{"compound": "CaLa4Al5", "space_group": "P4/mmm", "method": "r2SCAN meta-GGA", "formation energy [eV per atom]": -0.3}
{"compound": "CsTa(AsO4)2", "space_group": "C2/m", "method": "r2SCAN meta-GGA", "quadrupole coupling size (Ta) [MHz]": 539, "highest NQR line (Ta) [MHz]": 110, "field gradient Vzz (As) [×10²¹ V/m²]": -12.6, "field gradient's asymmetry (As)": 0.14, "quadrupole coupling size (As) [MHz]": 94.7, "highest NQR line (As) [MHz]": 47.5}
{"compound": "K2Co(H2P2O7)2·2H2O", "space_group": "P-1", "method": "r2SCAN+U", "electrons per atom (filled shells, P 3p)": 1.1, "band centre from the valence band top (filled shells, P 3p) [eV]": -6.27, "electrons per atom (filled shells, O 2p)": 5.0, "band centre from the valence band top (filled shells, O 2p) [eV]": -3.95}
{"compound": "RbPb2CeBr8", "space_group": "P2/m", "method": "r2SCAN+U", "electron density of states mass [m_e]": 10, "effective density of conduction states at 300 K [per cm³]": 8e+20, "distance to the next conduction band of its spin [eV]": 0.00, "distance to the conduction bottom of the other spin [eV]": 0.55, "hole density of states mass [m_e]": 19, "effective density of valence states at 300 K [per cm³]": 2.1e+21}
{"compound": "CsRb2CeF6", "space_group": "P2_1/c", "method": "r2SCAN+U", "electron density of states mass [m_e]": 0.45, "effective density of conduction states at 300 K [per cm³]": 7.6e+18, "distance to the next conduction band of its spin [eV]": 0.18, "distance to the conduction bottom of the other spin [eV]": 0.02, "hole density of states mass [m_e]": 28, "effective density of valence states at 300 K [per cm³]": 3.7e+21}
{"compound": "RbFe2Te3", "space_group": "Cmcm", "method": "r2SCAN+rVV10", "hole mass (along a) [m_e]": 0.70, "hole mass (along c) [m_e]": 0.77, "hole mass (along b) [m_e]": 1.4}
{"compound": "Ta3VIr4", "space_group": "P2/m", "method": "r2SCAN meta-GGA", "elastic constant (C44) [GPa]": 94.8, "elastic constant (C55) [GPa]": 138, "elastic constant (C66) [GPa]": 119, "elastic constant (C15) [GPa]": 1.5, "elastic constant (C25) [GPa]": 33.8, "elastic constant (C35) [GPa]": -4.6}
{"compound": "VFe2Pt8", "space_group": "C2/m", "method": "r2SCAN meta-GGA", "elastic constant (C44) [GPa]": 115, "elastic constant (C55) [GPa]": 58.9, "elastic constant (C66) [GPa]": 118, "elastic constant (C15) [GPa]": -9.1, "elastic constant (C25) [GPa]": 5.2, "elastic constant (C35) [GPa]": 16.1}
{"compound": "K2Cr2US6", "space_group": "C2/m", "method": "r2SCAN meta-GGA", "elastic constant (C46) [GPa]": 6.3}
{"compound": "Pt5CdP", "space_group": "P4/mmm", "method": "r2SCAN meta-GGA", "mean Bader charge (Pt) [e]": -0.23, "mean Bader charge (Cd) [e]": 0.78, "mean Bader charge (P) [e]": 0.35}
{"compound": "Ca2MgIn", "space_group": "Cmcm", "method": "r2SCAN meta-GGA", "calculated band gap [eV]": 0.0}
{"compound": "TiSbS4", "space_group": "P2/m", "method": "r2SCAN+rVV10", "wavelength (dip in reflectance) [nm]": 440, "reflectance (dip in reflectance) [%]": 25}
{"compound": "Sc2CuGe2", "space_group": "P4/mbm", "method": "r2SCAN meta-GGA", "absorption of a small sphere in water (400 to 700 nm) [μm²/μm³]": 14, "absorption of a small sphere in water (700 to 1350 nm) [μm²/μm³]": 6.6}
{"compound": "BaIr2", "space_group": "P6/mmm", "method": "r2SCAN meta-GGA", "colour CIELAB (L*)": 74, "colour CIELAB (a*)": -3, "colour CIELAB (b*)": 1, "colour CIELAB (C*)": 3}
{"compound": "Ag4AuGa3", "space_group": "I4/mmm", "method": "r2SCAN meta-GGA", "mean Bader basin volume (Ag) [Å³]": 17.1, "mean Bader basin volume (Au) [Å³]": 20.9, "mean Bader basin volume (Ga) [Å³]": 15.5}
{"compound": "Ba2YWO6", "space_group": "C2/m", "method": "r2SCAN+U", "mean spins with what they induce (W) [μB]": 1}
{"compound": "Ta8Au", "space_group": "I4/mmm", "method": "r2SCAN meta-GGA", "electrons per atom (filled shells, Ta 5d)": 4.0, "band centre from the Fermi level (filled shells, Ta 5d) [eV]": -1.93, "electrons per atom (filled shells, Au 5d)": 9.4, "band centre from the Fermi level (filled shells, Au 5d) [eV]": -5.74}
{"compound": "C8H3ClO3", "space_group": "P-1", "method": "r2SCAN+SOC", "valence spin splitting [meV]": 0.00, "valence spin splitting coefficient α [eV Å]": 0.00, "conduction spin splitting [meV]": 0.00, "conduction spin splitting coefficient α [eV Å]": 0.00}
{"compound": "Sc5MgCo4", "space_group": "P4/mmm", "method": "r2SCAN meta-GGA", "interband ε2 (0.5 eV)": 32, "interband ε2 (0.75 eV)": 25, "interband ε2 (1 eV)": 25, "interband ε2 (1.25 eV)": 19, "interband ε2 (1.5 eV)": 17, "interband ε2 (2 eV)": 15}
{"compound": "UPt", "space_group": "Cmcm", "method": "r2SCAN meta-GGA", "states at Fermi level with spin-orbit coupling [per eV per atom]": 1.38}
{"compound": "Mn2Pd3Pt", "space_group": "Cmmm", "method": "r2SCAN meta-GGA", "net magnetic moment [μB per atom]": 0.0}
{"compound": "Y2SnF8", "space_group": "C2/m", "method": "r2SCAN meta-GGA", "electron density of states mass [m_e]": 1.4, "effective density of conduction states at 300 K [per cm³]": 4.2e+19, "distance to the next conduction band [eV]": 1.35, "hole mass [m_e]": 6.3, "hole density of states mass [m_e]": 11, "effective density of valence states at 300 K [per cm³]": 8.7e+20}
{"compound": "SrNb4O6", "space_group": "P4/mmm", "method": "r2SCAN meta-GGA", "formation energy [eV per atom]": -2.6}
{"compound": "C5H5N5O5", "space_group": "C2/c", "method": "r2SCAN+rVV10", "mean electron effective mass [electron masses]": 3.30}